indium orthotantalate (I41md), neutral point defect Ta_In, 24-atom cell | PBEsol (remark: doubtful: the moment doesn't fit the electron count, so bands are partly filled on this k-mesh) | reflectance at 589 nm 11.55 % | n(589 nm) 2.026 | 589 nm extinction coefficient 0.077 | n(193 nm) 1.682 | 193 nm extinction coefficient 1.327